{"formula": "BaCaCd4Sb4", "sg": "P2/m", "xc": "PW91+SOC", "average DOS within approximately ±0.4 eV of the Fermi level [states/eV per atom]": 0.062}
{"formula": "Ge2Si7C", "sg": "Cm, monoclinic", "case": "neutral point defect Vac_Ge (next to 2 Ge and 2 Si), 30 atoms per supercell", "xc": "DFT (PBEsol)", "average DOS within approximately ±0.4 eV of the Fermi level [states/eV per atom]": 0.110}
{"formula": "CaHg", "sg": "Cmmm, orthorhombic", "case": "neutral point defect Vac_Hg, +1% biaxial strain in the (110) plane, 32-atom supercell", "xc": "PBE+D3(BJ)", "average DOS within approximately ±0.4 eV of the Fermi level [states/eV per atom]": 0.610}
{"formula": "GeCSn14", "sg": "F-43m, cubic", "xc": "DFT (LDA)", "average DOS within approximately ±0.4 eV of the Fermi level [states/eV per atom]": 0.254}
{"formula": "RbAu4In6", "sg": "P-6m2, hexagonal", "case": "neutral point defect Au_In (4-fold site), 33 atoms per supercell", "xc": "optB88-vdW", "remark": "doubtful", "average DOS within approximately ±0.4 eV of the Fermi level [states/eV per atom]": 0.327}
{"formula": "CoNiSi4", "sg": "R-3m, rhombohedral", "case": "neutral point defect Vac_Ni, 24 atoms per supercell", "xc": "DFT (r2SCAN)", "average DOS within approximately ±0.4 eV of the Fermi level [states/eV per atom]": 0.225}
{"formula": "Sr2TiNbO6", "sg": "P4/mmm, tetragonal", "case": "point defect As_O (next to 2 Ti), 16.7% As-doped", "xc": "LDA (VWN)", "average DOS within approximately ±0.4 eV of the Fermi level [states/eV per atom]": 0.088}
{"formula": "hcp Zn", "sg": "P63/mmc", "case": "neutral Zn interstitial, 36-atom cell", "xc": "DFT (PBE)", "average DOS within approximately ±0.4 eV of the Fermi level [states/eV per atom]": 0.229}
{"formula": "ZrSc3B2C4", "sg": "Amm2", "xc": "DFT (LDA)", "average DOS within approximately ±0.4 eV of the Fermi level [states/eV per atom]": 0.311}
{"formula": "B2 AlNi", "case": "point defect Ge_Al, 1-in-16 replacement", "xc": "AM05", "average DOS within approximately ±0.4 eV of the Fermi level [states/eV per atom]": 0.432}
{"formula": "CaMgHf2P4", "sg": "P4/mmm, tetragonal", "case": "neutral point defect Ca_i, 32 atoms per supercell", "xc": "DFT (PBEsol)", "average DOS within approximately ±0.4 eV of the Fermi level [states/eV per atom]": 0.205}
{"formula": "Ta2NbAsC2", "sg": "Pm, monoclinic", "xc": "DFT (LDA)", "average DOS within approximately ±0.4 eV of the Fermi level [states/eV per atom]": 0.545}